{"formula": "Tb2SiCl2", "sg": "P-3m1, trigonal", "case": "Tb_i center", "xc": "r²SCAN+rVV10 with HSE06 band edges", "remark": "further charges may be stable; 4f levels left out", "transition level ε(3+/2+) measured from the VBM [eV]": 0.05, "transition level ε(3+/2+) measured down from the CBM [eV]": 0.14}
{"formula": "MoWTe2Se2", "sg": "P-6m2, hexagonal", "case": "Re_Mo center, growth conditions most conducive to defect formation", "xc": "r²SCAN+rVV10 with HSE06 band edges", "remark": "further charges may be stable", "defect formation energy of the +1 charge state for EF at the valence band edge [eV]": -0.03, "defect formation energy of the 0 charge state for EF at the valence band edge [eV]": 1.00}
{"formula": "Cd2ZnO3", "sg": "Imm2", "case": "interstitial O", "xc": "r²SCAN with HSE06 band edges", "transition level ε(1+/0) measured from the VBM [eV]": 0.62, "transition level ε(1+/0) measured down from the CBM [eV]": 0.64}
{"formula": "low-temperature Al11Mn4", "case": "(010)-oriented surface, Al-terminated, with Al beneath", "xc": "r2SCAN", "E_vac − EF [eV]": 4.37}
{"formula": "olivine-type Mg2SiSe4", "case": "Mg_Si center", "xc": "r²SCAN with HSE06 band edges", "number of unpaired electrons in the +2 charge state": 0.00, "number of unpaired electrons in the 0 charge state": 0.00, "number of unpaired electrons in the -1 charge state": 1, "number of unpaired electrons in the -2 charge state": 0.00}
{"formula": "brannerite-type V2CdO6", "case": "Li_Cd center", "xc": "r²SCAN with HSE06 band edges", "remark": "further charges may be stable", "transition level ε(1+/1-) measured from the VBM [eV]": 0.90, "transition level ε(1+/1-) measured down from the CBM [eV]": 2.79}
{"formula": "Be2Si2As3P", "sg": "C2", "case": "As on P's site, in the growth that favours it most", "xc": "r²SCAN with HSE06 band edges", "defect formation energy of the 0 charge state for EF at the valence band edge [eV]": -0.01}
{"formula": "TiSrN2", "sg": "P4/nmm, tetragonal", "case": "La_Sr center", "xc": "HSE06", "remark": "further charges may be stable", "transition level ε(1+/0) measured from the VBM [eV]": 1.96, "transition level ε(1+/0) measured down from the CBM [eV]": 0.00}